{"compound": "Li₂H₄O₂BrI", "space_group": "Pmm2", "system": "+0.5% uniaxial strain along [001]", "method": "DFT (r2SCAN)", "largest Li–ligand distance in the first coordination shell [Å]": 2.051, "mean strain normal to the load axis [%]": -0.159}
{"compound": "TaHfVN₃", "space_group": "P6̄", "method": "BEEF-vdW", "atomic volume [Å^3/atom]": 11.2}
{"compound": "BaAg₂SnS₄", "space_group": "I222", "system": "-3.6% uniaxial strain along [010]", "method": "DFT (PBEsol)", "remark": "without LO-TO splitting", "highest optical phonon frequency at Γ [1/cm]": 346}
{"compound": "Zr₂Co₂Sn", "space_group": "Cmmm", "method": "DFT (r2SCAN)", "elastic-constant Debye temperature TD [K]": 331.1}
{"compound": "Hf₆PtAl₂", "space_group": "P6̄2m", "system": "-3% biaxial strain in the (11-20) plane, other dimensions held", "method": "DFT (r2SCAN)", "remark": "without LO-TO splitting", "highest optical phonon frequency at Γ [1/cm]": 351}
{"compound": "AlSiS₃", "space_group": "P3̄1m", "method": "rVV10", "wavenumber of the lowest-lying optical phonon at the Brillouin zone centre (negative if imaginary) [1/cm]": 134.5}
{"compound": "Zr₂TaIn", "space_group": "P4/mmm", "method": "MS-PBEl", "atomic volume [Å^3/atom]": 21.2}
{"compound": "GaAlPSb", "space_group": "P4̄m2", "system": "at 1.5 GPa", "method": "MS0", "atomic volume [Å^3/atom]": 24.1}